Mo(110)-(2×1)-O (θ = 1/2, 3-fold hollow sites), N atom (bonded to 2 C and Ti; one of 2 alike) of intact adsorbed Ti(NMe2)4, adsorbed at a surface density of 0.89 × 10¹⁴ per cm² by RPBE ΔSCF on r²SCAN+rVV10 geometries (remark: its lab check passed, but had no case like this; at best metastable, as a reacted form is lower) -> BE(N 1s) relative to the Fermi edge with single-line experimental calibration 397.84 eV
V_O near the Al2SiO5/GaN(0001) interface, d = 5.0 Å into a-Al2SiO5 from interface 1 (GaN Ga face (0001) / Al2SiO5), site bonded to 2×Al + 1×Si by r²SCAN (remark: one site in one model; not converged with the cell's size; a lower structure may be missing; the same calculation in HSE06 missed its lab check) -> U_eff = E(q+1) + E(q−1) − 2E(q) at q = +1 -1.12 eV
H2S oxidative addition at the (acac)Rh fragment to form (acac)RhH(SH) in the gas phase, acac: acetylacetonate by ωB97X-D3(BJ) -> length of the reacting S–H bond in the second reactant 1.34 Å, second-reactant Mayer bond order for the S–H bond that undergoes reaction 0.99, Hirshfeld atomic charge q(S) in the second reactant -0.13 e
TiN(111) with a mixed O/OH termination (O:OH = 2:1) filling all sites of the next N layer, C atom (in C12H35HfN4; bonded to 3 H and N; one of 4 alike) of reacted Hf(NEtMe)4 (turned into C12H35HfN4 (with H3 from the slab, on O)), adsorbed at a surface density of 0.62 × 10¹⁴ per cm² by PBEsol ΔSCF on r²SCAN+rVV10 geometries (remark: not checked against measurements; an idealized termination; other products may be lower; the hole is probably overscreened in this small cell) -> core-level C 1s binding-energy shift (relative to C bonded to 3 H and N in gaseous Hf(NEtMe)4, a mean over 4 such atoms, after adding the adsorbate-free surface's work function) -0.33 eV
amorphous In-Zn-O with In:Zn = 1:3, O atom (bonded to 2 In and 2 Zn; 3.18 Å from the defect) at interstitial H (charge -1; as a hydroxyl; nearest metals Zn at 2.3 Å, Zn at 2.4 Å, Zn at 2.5 Å, Zn at 2.5 Å and Zn at 2.5 Å) by r²SCAN (remark: such values missed their lab check; a learned potential made the glass; it may ionize in a larger cell; metals trap two of the electrons, and in HSE06 such forms are almost never as stable as charge +1) -> ¹⁷O C_Q 1.99 MHz, EFG tensor asymmetry 0.83
perovskite cell of 8 CaTiO3 units with co-substitution of 2 Ca by Na and 2 Ti by Nb, constant-strain, single-domain values at 0 K for one stress-free quasirandom P1 structure, pseudocubic axes ordered a ≤ b ≤ c by LDA (remark: the same calculation in r2SCAN+rVV10 missed its lab check; the perovskite cell's tilts and polarity may come from its cation order; the cell is polar, so this may be a frozen ferroelectric's response; r2SCAN+rVV10 overestimates undoped CaTiO3's permittivity) -> Tr(ε_static)/3 116, total (electronic + ionic) dielectric constant along a 125, zero-frequency dielectric constant for E ∥ b 153, static permittivity parallel to the c axis 70.8
bare CoSi2(111), ending in a Si-Co-Si trilayer, C atom (bonded to 3 H and N; one of 8 alike) of intact adsorbed Zr(NMe2)4, coverage 0.91 per nm² by RPBE ΔSCF on r²SCAN+rVV10 geometries (remark: not checked against measurements) -> core-level C 1s binding-energy shift (relative to C bonded to 3 H and N in gaseous Zr(NMe2)4, a mean over 8 such atoms, after adding the adsorbate-free surface's work function) -0.34 eV
zirconium orthosilicate (ZrSiO4) (space group I41/amd), interstitial H complexed with a F dopant on an O site, charge -1, spin 1/2, about C1 symmetry, nucleus: O with 1 Si at 1.61 Å and 2 Zr at 2.20 to 2.23 Å, 2.23 Å from the atom with the most spin by PBEsol on HSE06 geometries (remark: the sign means little, as η is near 1) -> CQ(¹⁷O) -2.39 MHz